When the recoil ejection of ZrF from the surface of initially bare monoclinic ZrO2(-111), then modified (O replaced by 2 F: 0.8 per nm²) (kick along the outward normal to the group ZrF as a whole with ligands that it shared with its neighbours, which has 5 Zr-O, 1 Zr-F and 1 F-Zr bonds to the surface and whose Zr lies 1.15 Å below the highest atom, 1.33 nm² cell at 0 K, one trajectory after a recoil of 21.11 eV, the departing fragment being the kicked atoms with any ligands that hung on them, less any that have broken away) is calculated with r²SCAN molecular dynamics (remark: may be off, as the trajectory didn't conserve energy well), the retarding force on the leaving fragment at 105.12 fs is 0.91 eV/Å, the retarding force on the leaving fragment at 148.75 fs is 2.45 eV/Å, the retarding force on the leaving fragment at 211.45 fs is -0.77 eV/Å and the retarding force on the leaving fragment at 289.43 fs is 5.42 eV/Å. When the recoil ejection of In from the surface of amorphous InGaZnO₄ with surface OH, after rearrangement (kick along the outward normal to the In atom, which has 6 In-O bonds to the surface and lies 2.19 Å below the highest atom, 1.16 nm² cell at 0 K, one trajectory after a recoil of 10.3 eV, the departing fragment being the kicked atoms with any ligands that hung on them, less any that have broken away) is calculated with r²SCAN molecular dynamics (remark: may be off, as the trajectory didn't conserve energy well; a learned potential made the glass), the retarding force on the leaving fragment at 181.18 fs is -1.07 eV/Å, the retarding force on the leaving fragment at 238.18 fs is -0.80 eV/Å and the retarding force on the leaving fragment at 289.18 fs is 0.68 eV/Å. When the recoil ejection of TiF from the surface of fluorinated anatase TiO2(001), with 4.7 terminal F per nm² (TiF launched outward along the surface normal with 15.42 eV, all its atoms at one velocity, 4 Ti-O surface bonds, Ti 1.45 Å below the highest atom, 1.28 nm² cell at 0 K, single run, the outgoing fragment being the kicked atoms with any ligands still hanging on, minus any that broke away) is calculated with r²SCAN molecular dynamics, the retarding force on the leaving fragment at 8.05 fs is 4.56 eV/Å, the retarding force on the leaving fragment at 16.15 fs is 6.00 eV/Å, the retarding force on the leaving fragment at 26 fs is 6.85 eV/Å, the retarding force on the leaving fragment at 37.24 fs is 5.61 eV/Å, the retarding force on the leaving fragment at 53.52 fs is 4.14 eV/Å and the retarding force on the leaving fragment at 74.21 fs is -2.01 eV/Å. We ran r²SCAN molecular dynamics on the recoil ejection of HfS from the surface of rearranged form of bare monoclinic HfO2(001), then modified (O replaced by S: 0.9 per nm²) (kick along the outward normal to the group HfS as a whole with ligands that it shared with its neighbours, which has 5 Hf-O and 2 S-Hf bonds to the surface and whose Hf lies 0.88 Å below the highest atom, 1.06 nm² cell at 0 K, one trajectory after a recoil of 21.61 eV, the departing fragment being the kicked atoms with any ligands that hung on them, less any that have broken away) and found that its retarding force on the leaving fragment at 118.75 fs is 1.00 eV/Å, its retarding force on the leaving fragment at 155.43 fs is -0.85 eV/Å, its retarding force on the leaving fragment at 198.06 fs is 0.25 eV/Å and its retarding force on the leaving fragment at 242.65 fs is -0.57 eV/Å.